Computed values

Q: What does rigid-ion Morse (force field) give for monoclinic Mg2ZnO3 (Cc, no. 9) ((001)-plane biaxial strain: +2.4%)?
A: The elastic strain energy is 9.356 meV/atom and the average in-plane normal stress (+ tensile, − compressive) is 5.119 GPa.

Task: estimate the MACE-MPA-0 (machine-learned potential) result for tetragonal IrPt4 (I4/m, no. 87) (-2% [110] uniaxial strain).
Answer: elastic strain energy 3.984 meV/atom and stress along the uniaxial loading direction (positive for tension) -4.212 GPa

Task: estimate the mBEEF result for tetragonal ordered Mg0.5Cd0.5S (P-4m2, no. 115) ((001)-plane biaxial strain: -1.2%).
Answer: elastic strain energy 1.498 meV/atom and average in-plane normal stress (+ tensile, − compressive) -0.744 GPa

Q: What does SevenNet-l3i5 (machine-learned potential) give for GaAlB2N4 (Cm) (-0.8% biaxial strain in the (100) plane)?
A: The elastic strain energy is 1.872 meV/atom and the average in-plane normal stress (+ tensile, − compressive) is -4.507 GPa.

Q: What does r2SCAN give for orthorhombic NiGe (-1.5% [010] uniaxial strain) (remark: doubtful)?
A: The elastic strain energy is 0.776 meV/atom.

Task: estimate the LDA result for orthorhombic ordered InAs0.4Sb0.6 (Imm2, no. 44) ((001)-plane biaxial strain: -4.5%).
Answer: elastic strain energy 30.05 meV/atom and average in-plane normal stress (+ tensile, − compressive) -3.584 GPa

Q: What does PET-OMat-S (machine-learned potential) give for tetragonal ordered HgGe0.5Si0.5As2 (I-4, no. 82) (+2% [001] uniaxial strain)?
A: The elastic strain energy is 1.472 meV/atom and the stress along the uniaxial loading direction (positive for tension) is 0.918 GPa.

Task: estimate the PBEsol result for tetragonal Al2Se2Te (I4_1md, no. 109) (under uniaxial strain of -4.5% in the [100] direction, other dimensions fixed).
Answer: elastic strain energy 10.68 meV/atom and stress along the uniaxial loading direction (positive for tension) -2.855 GPa

Q: What does SevenNet-0 (machine-learned potential) give for orthorhombic NbGa (Cmcm, no. 63) (-1.5% (010) biaxial strain, out-of-plane dimension fixed)?
A: The elastic strain energy is 8.447 meV/atom and the average in-plane normal stress (+ tensile, − compressive) is -5.609 GPa.

Q: What does LDA give for hexagonal ordered RbAgSe0.5Te0.5 (P-6m2, no. 187) ((10-10)-plane biaxial strain: -2%)?
A: The elastic strain energy is 4.082 meV/atom and the average in-plane normal stress (+ tensile, − compressive) is -1.181 GPa.

Q: What does LDA give for AuCuF6 (R-3) (+1.5% shear strain between [0001] and [11-20]) (remark: doubtful: it relaxed to a cell whose proportions differ from the given one's by over 8%)?
A: The elastic strain energy is 0.289 meV/atom and the shearing stress is 0.517 GPa.

Task: estimate the MACE-MPA-0 (machine-learned potential) result for Fe2AlSi (P4/mmm) (-1.2% biaxial strain in the (100) plane).
Answer: elastic strain energy 3.894 meV/atom and average in-plane normal stress (+ tensile, − compressive) -4.877 GPa